SnGeO4 in Cmmm, neutral Sn-on-Ge antisite, 24-atom cell by DFT (PBEsol) => average outward displacement of the defect's nearest neighbors 0.103 angstrom, largest displacement magnitude among host-lattice atoms 0.124 angstrom
Bi3Se4 in #166, neutral selenium vacancy (6-fold site), calculated in a cell of 28 atoms by r2SCAN+D3(BJ) => average outward displacement of the defect's nearest neighbors -0.435 angstrom, largest displacement magnitude among host-lattice atoms 2.461 angstrom
θ-tantalum nitride, neutral nitrogen vacancy, calculated in a cell of 36 atoms by DFT (PBEsol) => average outward displacement of the defect's nearest neighbors 0.007 angstrom, largest displacement magnitude among host-lattice atoms 0.009 angstrom
KSnP in #186, neutral phosphorus vacancy, calculated in a cell of 24 atoms by r2SCAN meta-GGA => average outward displacement of the defect's nearest neighbors 0.158 angstrom, largest displacement magnitude among host-lattice atoms 0.178 angstrom
ordered In0.8Al0.2As in #8, neutral arsenic vacancy (site 3 of 5), calculated in a cell of 30 atoms by r2SCAN meta-GGA => average outward displacement of the defect's nearest neighbors -0.339 angstrom, largest displacement magnitude among host-lattice atoms 0.504 angstrom
BaPbNb2O6 in P4/mmm, neutral O vacancy (site 2 of 2), 30-atom cell by DFT (PBE) => average outward displacement of the defect's nearest neighbors 0.026 angstrom, largest displacement magnitude among host-lattice atoms 0.494 angstrom
ordered Ta0.75Nb0.25S2 in #8, neutral sulfur vacancy (site 4 of 4), calculated in a cell of 24 atoms by PBE+D3(BJ) => average outward displacement of the defect's nearest neighbors 0.174 angstrom, largest displacement magnitude among host-lattice atoms 0.397 angstrom
Cs4Au6S5 in #157, neutral sulfur vacancy (3-fold site), calculated in a cell of 30 atoms by DFT (PBEsol) => average outward displacement of the defect's nearest neighbors -0.275 angstrom, largest displacement magnitude among host-lattice atoms 0.496 angstrom